Calculated properties

short-circuited Ru(0001)/HfO$_{2}$(111)/Ru(0001) capacitor with a polar Pca2_1 film, 6 cation planes thick, hcp Ru strained to fit the film, abrupt single-domain model, polarization counted from cubic fluorite, with 1/2 O removed and 1/2 N added for each outermost cation at its top interface, polarized toward the top interface
functional: PBEsol on r2SCAN+rVV10 geometries
remark: not checked against measurements; includes any change in the interface's reconstruction
energy change from the stoichiometric interface (relative to O2 and N2 at 0 K, uncorrected): 1.76 eV per O replaced

tetragonal PbTiO3 [P4mm], interstitial N, in the growth that favours it most, with chemical potentials relative to the elements of -1.03 eV for N
functional: r2SCAN with HSE06 band edges
remark: a lower state may be missing; the defect may not keep this charge in a larger cell; not checked against measurements
formation energy with Fermi level at valence band top (charge +4): 2.73 eV

AlBrCl$_{2}$ adsorbate on D0₂₃-type ZrAl$_{3}$(110), Al termination
functional: optB88-vdW//rev-vdW-DF2
remark: the same calculation in rev-vdW-DF2 missed its lab check on binding energies
harmonic free energy of adsorption at 10 Pa (200 °C): -0.92 eV
harmonic free energy of adsorption at 10 Pa (300 °C): -0.66 eV
harmonic free energy of adsorption at 10 Pa (400 °C): -0.40 eV

HfO2 [Pca21], polar orthorhombic structure, axes b < c < a, in tension along [010], other stresses relaxed
functional: DFT-PBEsol
remark: not checked against measurements
engineering tensile strain at the peak stress: 15 %

α-cristobalite SiO2(101) with 4.9 single silanols per nm², band of the O-H stretch of weakly hydrogen-bonded OH bonded to Si (the higher in wavenumber of 2 such; 2 modes per cell) at the reacting site before the step O-SiMe3* + AlCl3 → O-AlCl2* + SiMe3Cl (earlier: SiMe3(NMe2) binds at O-H and loses NMe2 as HNMe2), 1.6 nm² cell
functional: rev-vdW-DF2
remark: such values missed their lab check in r2SCAN+rVV10
harmonic wavenumber (intensity-weighted mean): 3608 cm-1

diamond (C), nearest-neighbor $\mathrm{Be_{C}}$–$\mathrm{N_{C}}$ pair, charge 0, spin 1/2, about Cs symmetry, nucleus: C with 4 C at 1.53 to 1.55 Å, 2.41 Å from the atom with the most spin
functional: hybrid DFT (HSE06)
isotropic ¹³C hyperfine coupling a: 18.3 MHz
axial ¹³C hyperfine coupling b (A∥ = a + 2b): 4.88 MHz
net spin on the atom (in its Voronoi cell): 0.034 electrons
net s spin on the atom (in its PAW sphere): 0.003 electrons
net p spin on the atom (in its PAW sphere): 0.025 electrons

CH$_{3}$Cl on the Mo/Si-terminated (110) surface of tetragonal MoSi$_{2}$
functional: rev-vdW-DF2
remark: this method missed its lab check
adsorption energy (negative if bound): -0.74 eV
formation energy (against CH4(g), HCl(g) and H2(g)): 0.10 eV

α-Al$_{2}$O$_{3}$ [R-3c], nearest-neighbor $\mathrm{Mg_{Al}}$–$\mathrm{Si_{Al}}$ pair, charge -1, spin 1/2, about C1 symmetry, nucleus: O with 3 Al at 1.80 to 1.92 Å, 2.34 Å from the atom with the most spin
functional: r2SCAN on HSE06 geometries
remark: this charge is never the stable one; in a test radical the isotropic part was over 25% off the all-electron value
isotropic ¹⁷O hyperfine coupling a: -108 MHz
axial ¹⁷O hyperfine coupling b (A∥ = a + 2b): -12.0 MHz

4H-SiC [P63mc], interstitial Mo, 4H polytype, charge +2, spin 1, about Cs symmetry, nucleus: C with 4 Si at 1.86 to 2.07 Å and 1 Mo at 2.13 Å, 2.13 Å from the atom with the most spin
functional: r2SCAN on HSE06 geometries
remark: the ground state is unsure
net spin on the atom (in its Voronoi cell): 0.181 electrons

the aqueous cleavage of the Si-Si bond of SiF3-SiH2PH2 (a cluster model of phosphorus-doped silicon) by HF, 3 further explicit waters, etchant at 1 mol/L, an alternative to the lowest path found, associative path
functional: ωB97M-V/SMD//B3LYP-D4
remark: this method missed its lab check
Gibbs energy barrier at 25 °C (largest rise from the reactants or any minimum reached first): 109.1 kJ/mol

As-substituted InGaZnO$_{4}$ (R3m, 11.1% of the Zn sublattice, 1.4×10²¹ cm⁻³), crystal with distinct Ga and Zn layers, neutral supercell doping, frozen undoped r2SCAN lattice, site point group 1, scalar-relativistic (no SOC)
functional: LAK on r2SCAN geometries
remark: not checked against measurements; another form is close in energy, and other methods may prefer it
shift on doping of the lowest level into which the conduction band edge splits: -1.318 eV
spectral weight of the lowest level into which the conduction band edge splits: 20 %
shift on doping of the second-lowest level into which the conduction band edge splits: 0.257 eV
spectral weight of the second-lowest level into which the conduction band edge splits: 76 %

short-circuited TiN(111)/Pca2_1-Hf$_{0.5}$Zr$_{0.5}$O$_{2}$(001)/TiN(111) heterostructure with each electrode terminated by its Ti plane, 8 cation planes thick, ordered alloy, rock-salt TiN strained to fit the film, abrupt single-domain model, polarization counted from cubic fluorite, with 1/2 O removed and 1/2 N added for each outermost cation at its top interface, polarized away from the top interface
functional: LDA on r2SCAN+rVV10 geometries
remark: not checked against measurements; the film became distorted at an interface; the reference film became distorted at an interface; includes any change in the interface's reconstruction
energy change from the stoichiometric interface (relative to O2 and N2 at 0 K, uncorrected): 2.00 eV per O replaced

BiSbTe3 [P2/m], H on Te's site, an ordered alloy, on the 2n site with 1 Sb + 2 Bi neighbours at a mean 3.04 Å, in the growth that favours it most, with chemical potentials relative to the elements of -0.71 eV for H and -0.22 eV for Te
functional: r2SCAN+rVV10 with HSE06 band edges
remark: an unsure finite-size correction; not checked against measurements
formation energy with Fermi level at valence band top (charge -1): 2.68 eV

bare p(2×2) reconstruction of Ge(100), dimers buckled, reaction SiCl3* → SiCl2* + Cl* (further dissociation; following Si2Cl6 → SiCl3* + SiCl3*; the grafted Si is bonded to one Ge of the surface; SiCl3 = trichlorosilyl), 1.28 nm² supercell
functional: r2SCAN+rVV10
length of the new Cl-Ge bond in the product: 2.20 Å
length of the new Si-Ge bond in the product: 2.47 Å

gaseous RuF(CO)2, name: dicarbonylfluororuthenium
functional: G0W0@ωB97X-D3(BJ)//ωB97X-D3(BJ)
remark: not checked against measurements
binding energy of occupied level 1 (counted from the highest, with levels of like energy grouped): 9.8 eV
binding energy of occupied level 2 (counted from the highest, with levels of like energy grouped): 10.0 eV
binding energy of occupied level 3 (counted from the highest, with levels of like energy grouped): 10.2 eV
binding energy of occupied level 4 (counted from the highest, with levels of like energy grouped): 10.7 eV
binding energy of occupied level 5 (counted from the highest, with levels of like energy grouped): 13.1 eV
binding energy of occupied level 6 (counted from the highest, with levels of like energy grouped): 13.5 eV

SiH(SiH$_{3}$)$_{2}$-H + H$_{2}$O$_{2}$ reaction (aqueous Si-H oxidation, cluster model of Si), no additional explicit waters, 1 M etchant, concerted oxidation
functional: ωB97M-V/C-PCM//B3LYP-D4
remark: this method missed its lab check
Gibbs energy barrier at 25 °C (largest rise from the reactants or any minimum reached first): 176.6 kJ/mol
log10 of the Eyring rate per bond in s⁻¹ (25 °C, 1 mol/L of etchant): -18.1

Zr monomer at an A step (square microfacet) on Cu(111)
functional: transition-state theory on PBEsol with r2SCAN+rVV10's prefactor
remark: the same calculation in r2SCAN+rVV10 missed its lab check on barriers; the adatom is metastable, as it's lower once it enters or rearranges the surface; the prefactor is assumed, and may be tenfold off
rate per path of descending the step by exchange (25 °C): 4.4e+08 s⁻¹
rate per path of descending the step by exchange (100 °C): 2.3e+09 s⁻¹
rate per path of descending the step by exchange (250 °C): 1.5e+10 s⁻¹
rate per path of descending the step by exchange (400 °C): 4.3e+10 s⁻¹

forward step Co(CH$_{3}$NC(CH$_{3}$)NCH$_{2}$)* → Co* + CH$_{3}$NC(CH$_{3}$)NCH$_{2}$* on the mixed Co/Si-terminated CoSi$_{2}$(110) surface
functional: harmonic transition-state theory on rev-vdW-DF2
remark: this method missed its lab check on barriers; an earlier saddle may be higher
log10 of the forward rate constant in s⁻¹ (200 °C): 10.5
log10 of the forward rate constant in s⁻¹ (300 °C): 11.0
log10 of the forward rate constant in s⁻¹ (400 °C): 11.3
log10 of the backward rate constant in s⁻¹ (300 °C, per site at unit coverages): 4.7

wurtzite ZnO co-doped with Li (16.7% of cation sites) and Ga (16.7% of cation sites), fully relaxed, single Zn$_{32}$Li$_{8}$Ga$_{8}$O$_{48}$ SQS
functional: r2SCAN+rVV10
mean Born effective charge of O (perpendicular to c): -1.99 e
mean Born effective charge of O (along c): -2.05 e

all-amorphous Al$_{2}$O$_{3}$-on-In$_{3}$GaZn$_{2}$O$_{8}$ stack, In atom (bonded to 4 O at 2.06 to 2.35 Å and 1 C at 2.17 Å; bonded to the added C; 0.8 Å into the amorphous In3GaZn2O8 from the interface) at C on O's site with added H (charge +5; 0.7 Å into the amorphous In3GaZn2O8 from the interface) in a stack
functional: HSE06 ΔSCF
remark: atoms' shifts narrowly missed their lab check; one small model of the interface; includes a wider rearrangement of the stack; an unsure alignment; atoms move off their sites
core-level In 3d binding-energy shift (relative to the same atom without the defect): 0.47 eV

a-As$_{2}$Se$_{3}$, one NH3 molecule, energetically preferred site in one glass model, centered 2.76 Å from the nearest atom of the unperturbed network, closest approach N–As at 2.42 Å
functional: r2SCAN on r2SCAN+rVV10 geometries
remark: not checked against measurements; a learned potential made the glass
solution energy (from the free gas, negative if bound): -0.56 eV

gaseous MoO2HCl, name: chlorohydridodioxomolybdenum
functional: binary-encounter-Bethe (BEB) theory on G0W0 levels//ωB97X-D3(BJ)
remark: not checked against measurements
electron-impact ionization rate coefficient (Maxwellian electrons, kT = 2 eV): 1.1e-16 m³/s
electron-impact ionization rate coefficient (Maxwellian electrons, kT = 3 eV): 1.3e-15 m³/s
electron-impact ionization rate coefficient (Maxwellian electrons, kT = 5 eV): 1.1e-14 m³/s
electron-impact ionization rate coefficient (Maxwellian electrons, kT = 10 eV): 6.5e-14 m³/s

TiSi2 [Cmcm], Ta migration by the vacancy mechanism, on Ti's site, paired with a vacancy of Ti, axes a < c < b, rich limits set by the pure elements or spontaneous vacancies, ignoring other compounds
functional: DFT (r2SCAN)
remark: this method missed its lab check; an upper bound; diffusion in real samples may be far faster
activation energy of diffusion with equilibrium vacancies (Ti-rich): 8.04 eV
activation energy of diffusion with equilibrium vacancies (Si-rich): 6.62 eV

hydrolytic cleavage of the silicon–germanium bond of the SiGe model compound SiH(OH)$_{2}$-GeH$_{3}$ facilitated by aqueous H$_{3}$PO$_{4}$, 3 additional explicit water molecules, 1 M etchant, associative mechanism
functional: ωB97M-V/C-PCM//B3LYP-D4
remark: this method missed its lab check; ωB97M-V's barriers for Ge and SiGe are far above those from measured etch rates
Gibbs energy barrier at 25 °C (largest rise from the reactants or any minimum reached first): 85.3 kJ/mol
log10 of the Eyring rate per bond in s⁻¹ (25 °C, 1 mol/L of etchant): -2.2

indium gallium oxide (amorphous, 1 In per 5 Ga), O atom (bonded to 1 In and 2 Ga; 3.08 Å from the defect) at an O vacancy (charge +2; the missing O was bonded to 4 Ga; nearest metals Ga at 2.1 Å, Ga at 2.3 Å, Ga at 2.4 Å, Ga at 2.7 Å and Ga at 3.1 Å)
functional: DFT (r2SCAN)
remark: such values missed their lab check; a learned potential made the glass; includes a lasting rearrangement of the glass
quadrupole coupling C_Q of ¹⁷O: 5.17 MHz
field-gradient asymmetry η: 0.66

O-precovered Ru(0001) (0.25 ML, hcp sites, 2×2), surface O atom (bonded to 3 Ru, and to Ru of the adsorbate; 0.1 Å above the adsorbate-free surface's top heavy atom) beside reacted (benzene)(1,3-cyclohexadiene)ruthenium (split into C6H8Ru (on O and Ru) and C6H6 (with no bond to the surface)), adsorbate coverage of 0.99 per nm²
functional: PBEsol ΔSCF on r2SCAN+rVV10 geometries
remark: its lab check passed, but had no case like this; other products may be lower
core-level O 1s binding energy (from the Fermi level, calibrated to one measured line): 530.99 eV

interstitial H in amorphous In-W oxide (In:W = 5:1), 165-atom sample no. 6, Fermi level at the conduction band minimum, against ½H2
functional: DD-PBE0
remark: a learned potential made the glass; not checked against measurements; includes a lasting rearrangement of the glass
formation energy at the most stable site (charge -1, as a hydroxyl beside two trapped electrons): -0.57 eV

(110) CuCl surface, ligand transfer Cl* + Al(CH3)3 → CH3* + AlCl(CH3)2, which hands CH3 to a top Cu atom (originally bonded to 3 Cl), 1.60 nm² supercell
functional: ωB97M-V//r2SCAN+rVV10
remark: r2SCAN+rVV10 missed its lab check on barriers; a more strongly bound state lies off this path; no saddle was found; the product has a lower form; the whole slab distorted, so it may not be the real surface
overall barrier (largest rise from any state to a later one, desorption included): 1.74 eV

an O vacancy near the interface of amorphous Y2O3 on amorphous SiO2, 4.3 Å into the amorphous SiO2 from interface 1, at a site bonded to 2 Si
functional: hybrid DFT (HSE06)
remark: one site in one model
net spin moment (charge state +1): 1 μB
shortest distance across the vacancy, Si-Si (charge state +1): 3.85 Å
largest Hirshfeld spin of one atom, on Si (charge state +1): 0.65 μB

a free-standing (-111) film of 6 cation layers cut from monoclinic (P21/c) ZrO2, with 2 H2O taken up on each face, doped with 1 Al for Zr and 1 interstitial H per 44 Å² cell, dopants in the outermost cation layer
functional: PBEsol on r2SCAN+rVV10 geometries
remark: not checked against measurements
solution energy (taking up corundum and H2O and giving off monoclinic ZrO2): 0.096 eV per Al

amorphous phase of In-Ga-Zn-O with 5:1:6 cation stoichiometry, In atom (with a share of the trapped electrons; neighbours O at 2.12, 2.15, 2.16, 2.22 and 2.52 Å; nearest metal Zn at 2.94 Å; 4.73 Å from the defect) at interstitial H (charge -1; as a hydroxyl; nearest metals In at 2.6 Å, In at 2.6 Å, In at 2.6 Å, Ga at 2.7 Å and Zn at 2.9 Å)
functional: DFT (r2SCAN)
remark: a learned potential made the glass; it may ionize in a larger cell; metals trap two of the electrons, and in HSE06 such forms are almost never as stable as charge +1; includes a lasting rearrangement of the glass
gain of s electrons in the atom's sphere (relative to the same atom without the defect): 0.06

clean NiSi(010) slab (Miller indices referred to the Pnma cell with b shortest), C atom (bonded to N and 3 C; C-N 1.49 Å, C-C 1.53 Å) of intact adsorbed SiH2(NHtBu)2, adsorbate coverage of 0.44 per nm²
functional: r2SCAN+rVV10
remark: the thin slab distorts; the surface is metastable, as it has a lower form
height above the adsorbate-free surface's top heavy atom: 4.2 Å